{"formula": "ordered Cd₀.₂₅Zn₀.₇₅S₀.₂₅Se₀.₇₅", "sg": "R3m", "xc": "LDA", "remark": "without LO-TO splitting", "ω_max(Γ) [1/cm]": 292}
{"formula": "gallium bismide (GaBi)", "sg": "Pm3̄m", "xc": "r2SCAN+SOC", "formation enthalpy [eV/atom]": 0.26}
{"formula": "WMoO6", "sg": "Pmm2", "xc": "PBEsol", "volume [Å3/atom]": 13.9}
{"formula": "KScZr₂O₆", "sg": "Pmm2", "xc": "r²SCAN", "electron effective mass [m_0]": 0.89}
{"formula": "B2 TiRu", "sg": "Pm3̄m", "case": "P = 4.5 GPa", "xc": "PET-OMat-S (machine-learned potential)", "remark": "without LO-TO splitting", "ω_max(Γ) [1/cm]": 226}
{"formula": "Fe3Mn", "sg": "P4/mmm", "xc": "PBEsol", "density [g/cm³]": 8.613, "mean distance to the closest neighbouring atom [Å]": 2.406, "length of lattice vector a [Å]": 3.943, "unit-cell parameter c [Å]": 2.759, "mean distance d_avg of the 8 nearest atoms from the Mn site [Å]": 2.406}
{"formula": "ordered Hg₀.₂Zn₀.₈S", "sg": "R3m", "xc": "Stillinger-Weber (force field)", "second-order elastic constant C44 [GPa]": 21.05, "VRH Poisson's ratio": 0.364, "longitudinal wave speed cL in a polycrystal [km/s]": 4.742, "transverse elastic wave velocity in the polycrystal [km/s]": 2.191, "Debye temperature from elastic constants [K]": 267.1}
{"formula": "RhCo₂", "sg": "P3̄m1", "xc": "r²SCAN", "net magnetic moment μ [μ_B/atom]": 1.51}
{"formula": "Sr₂RuHfO₆", "sg": "P4/mmm", "xc": "HSE06", "net magnetic moment μ [μ_B/atom]": 0.21}
{"formula": "In₃MnF₆", "sg": "P4/mnc", "xc": "PBE+U", "formation enthalpy [eV/atom]": -2.31}
{"formula": "ordered PbZr₀.₅Ti₀.₅O₃", "sg": "P4mm", "xc": "PBEsol0", "theoretical E_gap [eV]": 3.61}
{"formula": "Au3Ag3Sn2", "sg": "Pmm2", "xc": "MS2", "N(E) within ~0.2 eV of EF [states/eV per atom]": 0.311}